First-principles data

GaCu$_{2}$AcS$_{4}$ (I222, #23) was studied in r2SCAN, where its m*$_{DOS}$ (electrons) equals 0.62 mₑ, its conduction-band effective DOS at 300 K equals 1.2e+19 cm^-3, its gap to the next-higher conduction band equals 1.05 eV, its hole effective mass m$_{p}$* equals 0.55 mₑ, its m*$_{DOS}$,h equals 0.55 mₑ and its effective valence band density of states (300 K) equals 1e+19 cm^-3.